1. amorphous SiO2 with a surface OH density of 4.1 nm⁻², band of the O-H stretch of OH bonded to Si (2 modes per cell) at the reacting site before the step O-H* + SiMe3Cl → O-SiMe2Cl* + CH4, 1.5 nm² surface cell: rev-vdW-DF2 (remark: such values missed their lab check in r2SCAN+rVV10; one small patch, and a learned potential made the glass) intensity-weighted band centre (harmonic) 3716 cm⁻¹
2. otherwise clean Si(001)-2×1, band of the Si-H stretch of SiH bonded to three Si (one mode per cell) at the reacting site before the step H* + Cl* → HCl(g) (at neighbouring atoms of two dimers in one row (Si-H and Ge-Cl)), 2.4 nm² cell: rev-vdW-DF2 ν̃_harm 2097 cm⁻¹
3. hydroxylated α-Al2O3(0001) (15.3 bridging OH/nm²), band of the O-H stretch of weakly hydrogen-bonded OH bonded to two Al (one mode per cell) at the reacting site after the step O-H* + HfI4 → O-HfI3* + HI, 1.4 nm² surface cell: r2SCAN+rVV10 (remark: such values missed their lab check in r2SCAN+rVV10; the product may have lower forms) ν̃_harm 3748 cm⁻¹, harmonic vibrational frequency upon H-to-D isotopic substitution 2730 cm⁻¹
4. β-Si3N4(0001) with surface densities of 6.0 nm⁻² for NH2 and 6.0 nm⁻² for NH, band of the antisymmetric N-H stretch of hydrogen-bonded NH2 bonded to two Si (one mode per cell) at the reacting site after the step N-MoF5* + NH3 → N-MoF4(NH2)* + HF (earlier: MoF6 binds at N-H and loses F as HF; one surface proton had also moved), 1.5 nm² surface cell: rev-vdW-DF2 (remark: such values missed their lab check in r2SCAN+rVV10; the product may have lower forms) ν̃_harm 2964 cm⁻¹
5. hydroxylated (111) facet of bixbyite-structured Y2O3 with 3.1 bridged OH groups/nm², band of the bend of OH bonded to three Y (the higher in wavenumber of 2 such; 6 modes per cell), 1.9 nm² surface cell: rev-vdW-DF2 (remark: such values missed their lab check in r2SCAN+rVV10) intensity-weighted band centre (harmonic) 564 cm⁻¹
6. HfO2 [Pca21], hydrogen–oxygen defect pair (H_i–O_i), charge +1, at a 3-fold site of O, C1 symmetry, local vibrational mode: the highest of 4, mainly a stretch of O-H: HSE06 at r2SCAN's lattice (remark: the structure may be metastable in r2SCAN) ν_harm 3701 cm⁻¹